{"formula": "aqueous cleavage of the P-O bond of [PH(O)2-OPH(O)2]²⁻ by water", "case": "neat H₂O, associative path, 3 added explicit H₂O", "xc": "PBE0-D3(BJ)/SMD//B3LYP-D4", "remark": "this method missed its lab check; in ωB97M-V/SMD it lies below a neighboring minimum, so is no barrier from that side; continuum solvation is poor at so high a charge", "relative free energy of TS2 at 25 °C (P-O cleavage, separated reactants taken as zero) [kJ mol⁻¹]": 95.9}
{"formula": "Si–O bond-breaking step in the wet etching of SiO2 (modeled by the Si(OH)2F-OSi(OH)3 cluster) by aqueous HF with HCl", "case": "associative reaction path, 1 M etchant as a preformed complex, 3 added explicit waters", "xc": "r²SCAN-D4/SMD//B3LYP-D4", "remark": "this method missed its lab check; in ωB97M-V/SMD it lies below a neighboring minimum, so is no barrier from that side", "ΔG(separated reactants → TS2) at 25 °C (H transfer) [kJ mol⁻¹]": 14.0}
{"formula": "wet-etch reaction in which aqueous OH⁻ breaks the Si-Si bond of silicon modeled as a Si(SiH3)2F-SiH3 cluster", "case": "plus 3 explicit H2O, etchant conc. 1 M, proceeding associatively", "xc": "ωB97M-V/C-PCM//B3LYP-D4", "remark": "this method missed its lab check; no saddle was found, so a constrained structure stands in for it", "free energy of the Si–Si cleavage transition state TS2 at 25 °C relative to the reactants at infinite separation [kJ mol⁻¹]": 3.6}
{"formula": "H3O⁺-assisted cleavage of the Si–O bond by HF in water for the Si(OH)2F-OSiH3 cluster model of SiO2", "case": "associative reaction path, 1 M etchant as a preformed complex, 3 added explicit waters", "xc": "r²SCAN-D4/SMD//B3LYP-D4", "remark": "this method missed its lab check; in ωB97M-V/SMD it lies below a neighboring minimum, so is no barrier from that side", "ΔG(separated reactants → TS2) at 25 °C (H transfer) [kJ mol⁻¹]": 27.8}
{"formula": "the aqueous cleavage of the Y-O bond of Y(OH)F(H2O)-OY(OH)2(H2O) (a cluster model of Y2O3) by HF with H3O⁺", "case": "3 further explicit waters, etchant at 1 mol/L, its parts already together, a path on which the metal first binds the new group", "xc": "LC-ωPBE-D3(BJ)/SMD//B3LYP-D4", "remark": "this method missed its lab check; in ωB97M-V/SMD it lies below a neighboring minimum, so is no barrier from that side; includes the metal's uptake of water; the metal may hold too few waters; forms with a further bridge, which can be much lower, were left out", "relative free energy of TS2 at 25 °C (Y-O cleavage, separated reactants taken as zero) [kJ mol⁻¹]": -180.7}
{"formula": "the aqueous cleavage of the Si-O bond of SiF2-O in the ring SiF2O(SiH2O)4 (a cluster model of SiO2) by H3PO4", "case": "3 further explicit waters, etchant at 1 mol/L, associative path", "xc": "ωB97M-V/C-PCM//B3LYP-D4", "remark": "this method missed its lab check; in ωB97M-V/SMD it lies below a neighboring minimum, so is no barrier from that side", "ΔG(separated reactants → TS2) at 25 °C (H transfer) [kJ mol⁻¹]": 53.7}
{"formula": "the aqueous cleavage of the Si-Si bond of SiH2(OH)-SiH2SiH3 (a cluster model of silicon) by OH⁻", "case": "3 further explicit waters, etchant at 1 mol/L, associative path", "xc": "ωB97M-V/C-PCM//B3LYP-D4", "remark": "this method missed its lab check; in ωB97M-V/SMD it lies below a neighboring minimum, so is no barrier from that side", "free energy of the Si–Si cleavage transition state TS2 at 25 °C relative to the reactants at infinite separation [kJ mol⁻¹]": 3.6}
{"formula": "aqueous cleavage of the Ga-O bond of Ga(OH)2(H2O)-OGa(OH)2(H2O) (a cluster model of Ga2O3) by oxalic acid", "case": "3 extra explicit H2O, [etchant] = 1 M, incoming ligand coordinates to the metal first", "xc": "r²SCAN-D4/SMD//B3LYP-D4", "remark": "this method missed its lab check; no saddle was found, so a constrained structure stands in for it; includes the metal's uptake of water; the metal may hold too few waters; forms with a further bridge, which can be much lower, were left out", "ΔG‡(TS2) with respect to the separated reactants for Ga–O bond formation at 25 °C [kJ mol⁻¹]": -16.1}
{"formula": "aqueous reaction of H3PO4 with B(OH)2-OSi(OH)3 (a model cluster for borosilicate glass) that breaks the B–O bond", "case": "plus 2 explicit H2O, etchant conc. 1 M, proceeding associatively", "xc": "PBE0-D3(BJ)/SMD//B3LYP-D4", "remark": "this method missed its lab check; in ωB97M-V/SMD it lies below a neighboring minimum, so is no barrier from that side", "ΔG(separated reactants → TS2) at 25 °C (H transfer) [kJ mol⁻¹]": 38.6}
{"formula": "the aqueous oxidation of the Ge-Ge bond of GeF3-GeH3 (a cluster model of germanium) by peracetic acid", "case": "3 further explicit waters, etchant at 1 mol/L, multistep oxidation", "xc": "PBE0-D3(BJ)/SMD//B3LYP-D4", "remark": "this method missed its lab check; in ωB97M-V/SMD it lies below a neighboring minimum, so is no barrier from that side", "ΔG(separated reactants → TS2) at 25 °C (H transfer) [kJ mol⁻¹]": 22.1}
{"formula": "splitting of Ge(OH)3-OH at its Ge-O bond by HCl with water as the solvent", "case": "associative reaction path, 1 M etchant as a preformed complex, 3 added explicit waters", "xc": "r²SCAN-D4/SMD//B3LYP-D4", "remark": "this method missed its lab check; in ωB97M-V/SMD it lies below a neighboring minimum, so is no barrier from that side", "ΔG(separated reactants → TS2) at 25 °C (H transfer) [kJ mol⁻¹]": 7.0}
{"formula": "the aqueous cleavage of the Ge-Si bond of Ge(SiH3)(OH)2-SiH3 (a cluster model of SiGe) by HF2⁻", "case": "1 further explicit water, etchant at 1 mol/L, associative path", "xc": "PBE0-D3(BJ)/SMD//B3LYP-D4", "remark": "this method missed its lab check; no saddle was found, so a constrained structure stands in for it; with so few waters the separated reactants lie too high, so the etchant seems too reactive", "relative free energy of TS2 at 25 °C (Ge-Si cleavage, separated reactants taken as zero) [kJ mol⁻¹]": 131.9}
{"formula": "Ga-O bond-breaking step in the aqueous HCl etching of In, Ga, Zn or Sn oxide (e.g. IGZO or ITO, modeled by the Ga(OH)2(H2O)-OSn(OH)3 cluster)", "case": "pathway with the new ligand coordinating to the metal first, 3 additional explicit waters, preformed etchant complex at 1 mol/L", "xc": "ωB97M-V/SMD//B3LYP-D4", "remark": "this method missed its lab check; the vibrations don't confirm a saddle; includes the metal's uptake of water; the metal may hold too few waters; forms with a further bridge, which can be much lower, were left out", "relative free energy of TS2 at 25 °C (Ga-O cleavage, separated reactants taken as zero) [kJ mol⁻¹]": -83.2}
{"formula": "the aqueous cleavage of the Si-N bond of SiH2(NH2)-NHSiH3 (a cluster model of hydrogen-rich nitride or polysilazane) by acid hydrolysis with H3O⁺", "case": "3 further explicit waters, etchant at 1 mol/L, associative path", "xc": "LC-ωPBE-D3(BJ)/SMD//B3LYP-D4", "remark": "this method missed its lab check; in ωB97M-V/SMD it lies below a neighboring minimum, so is no barrier from that side", "ΔG(separated reactants → TS2) at 25 °C (H transfer) [kJ mol⁻¹]": -14.9}
{"formula": "aqueous cleavage of the Si-Si bond of Si(BH3⁻)(SiH3)(OH)-SiH3 (a cluster model of silicon with boron) by water", "case": "direct mechanism in pure water, no adduct, 3 extra explicit H2O", "xc": "ωB97M-V/C-PCM//B3LYP-D4", "remark": "this method missed its lab check; in ωB97M-V/SMD it lies below a neighboring minimum, so is no barrier from that side", "Gibbs free energy of TS2 (2 H transfers) relative to the separated reactants at 25 °C [kJ mol⁻¹]": 86.2}